Computed values

native oxide of Co metal (wurtzite CoO(0001) model, 5.7 bridging OH groups per nm²), reaction O-H* + Hf(NEtMe)4 → O-Hf(NEtMe)3* + HNEtMe (Hf(NEtMe)4 = tetrakis(ethylmethylamido)hafnium), 1.40 nm² supercell by HSE06-D3(BJ)//r2SCAN+rVV10 (remark: r2SCAN+rVV10 missed its lab check on barriers; includes a rearrangement of the surface) → activation barrier (from the adsorbed state) 0.18 eV
Cu (111), bare, reaction Hf(OtBu)4 → C16H35HfO4* + H* (by C-H scission; Hf(OtBu)4 = tetrakis(tert-butoxo)hafnium), 1.48 nm² supercell by r2SCAN+rVV10 (remark: this method missed its lab check on barriers) → activation barrier (from the adsorbed state) 1.27 eV, transition-state energy (relative to the separated reactants) -0.35 eV
otherwise H-covered Si(001)-2×1, with one Ge atom just under the site, reaction SiH2Cl2(g) → SiH2Cl* + Cl* (dissociative adsorption) at the two atoms of one dimer (bare Si and bare Si), 2.36 nm² cell by HSE06-D3(BJ)//r2SCAN+rVV10 (remark: r2SCAN+rVV10 missed its lab check on barriers) → activation barrier (from the adsorbed state) 0.03 eV, transition-state energy (relative to the separated reactants) -0.49 eV, reverse barrier 2.08 eV, overall barrier (largest rise from any state to a later one) 0.03 eV
clean Si(001)-2×1 with one Ga atom just underneath the site, reaction BH3(g) → BH2* + H* (dissociative adsorption) at the two atoms of one dimer (bare Si and bare Si), 2.36 nm² surface cell by HSE06-D3(BJ)//r2SCAN+rVV10 (remark: r2SCAN+rVV10 missed its lab check on barriers) → activation barrier (from the adsorbed state) 0.12 eV, transition-state energy (relative to the separated reactants) -2.04 eV, reverse barrier 0.01 eV
W (110), bare, reaction SiMe3(NHSiMe3) → C6H18NSi2* + H* (by C-H scission; SiMe3(NHSiMe3) = hexamethyldisilazane), 1.13 nm² supercell by r2SCAN+rVV10 (remark: this method missed its lab check on barriers) → activation barrier (from the adsorbed state) 0.24 eV, transition-state energy (relative to the separated reactants) -0.78 eV
bare Ru(0001) facet, reaction WF6 → WF5* + F* (dissociative adsorption), 1.01 nm² surface cell by r2SCAN+rVV10 (remark: this method missed its lab check on barriers; a higher saddle may lie on the way; the saddle covers only a later part of the step) → activation barrier (from the adsorbed state) 0.03 eV, transition-state energy (relative to the separated reactants) -1.26 eV, reverse barrier 0.23 eV
β-Si₃N₄(0001) substrate with reactive-site densities of 6.0 NH₂/nm² and 6.0 NH/nm², reaction N-SiHCl2* + NH3 → N-SiHCl(NH2)* + HCl (co-reactant's ligand exchange; following N-H* + SiHCl3 → N-SiHCl2* + HCl; the grafted Si is bonded to one NH of the surface), 1.50 nm² surface cell by rev-vdW-DF2//r2SCAN+rVV10 (remark: r2SCAN+rVV10 missed its lab check on barriers) → activation barrier (from the adsorbed state) 0.41 eV, transition-state energy (relative to the separated reactants) 0.05 eV, overall barrier (largest rise from any state to a later one, desorption included) 0.83 eV
a-HfO₂ slab with 6.7 surface OH per nm², reaction C5H13O3Si* + H* → C5H14O3Si at a full inhibitor layer of trimethoxy(propyl)silane (bound by Si(nPr)(OMe)3 + H* → SiC5H13O2* + CH4O; 2.5 per nm²), 1.19 nm² supercell by r2SCAN+rVV10 (remark: this method missed its lab check on layers' densities and losses; a higher saddle may lie on the way; one patch of a glass that a learned potential made) → activation barrier 1.17 eV